Calculated properties

| formula | space group | case | functional | work function [eV] |
|---|---|---|---|---|
| orthorhombic NbReSi (0 1 1) | Ima2 | Nb-terminated, with Nb and 2 Si beneath | r2SCAN meta-GGA | 4.3 |